formula, symmetry, functional, result
sodium thallium sulfide (NaTlS3), Cm, r²SCAN+rVV10, single-particle level of the hole polaron measured from the VBM 0.65 eV; E_ST (hole) 0.21 eV
C6H14O4N4S, C2/c, r²SCAN+rVV10, single-particle level of the hole polaron measured from the VBM 1.64 eV; E_ST (hole) 0.75 eV
AgTaP4O13, P212121, r2SCAN, single-particle level of the hole polaron measured from the VBM 1.89 eV; E_ST (hole) 1.05 eV
calcium tin oxide (Ca2SnO4), Pbam, r2SCAN, single-particle level of the hole polaron measured from the VBM 1.58 eV; E_ST (hole) 0.57 eV; O-site self-trapped hole (STH) level above the valence band edge 1.58 eV
C4H6O5N6, P21, r²SCAN+rVV10, single-particle level of the hole polaron measured from the VBM 0.93 eV; E_ST (hole) 0.332 eV
radium niobium oxide (Ra2Nb2O7), Cmcm, r2SCAN, single-particle level of the hole polaron measured from the VBM 1.77 eV; E_ST (hole) 0.69 eV
PbMg2F6, P-31m, r²SCAN+rVV10, single-particle level of the hole polaron measured from the VBM 3.00 eV; E_ST (hole) 1.191 eV
ZnCN2, I-42d, r2SCAN, single-particle level of the hole polaron measured from the VBM 1.15 eV; E_ST (hole) 0.07 eV
CaAl2O4, P21/c, r2SCAN, single-particle level of the hole polaron measured from the VBM 3.14 eV; E_ST (hole) 1.37 eV
GaN5O14, C2, r²SCAN+rVV10, single-particle level of the hole polaron measured from the VBM 2.30 eV; E_ST (hole) 1.079 eV
zabuyelite (Li2CO3), -, r2SCAN, single-particle level of the hole polaron measured from the VBM 2.66 eV; E_ST (hole) 1.132 eV
barium magnesium oxide (BaMg2O3), Immm, r2SCAN, single-particle level of the hole polaron measured from the VBM 1.48 eV; E_ST (hole) 0.385 eV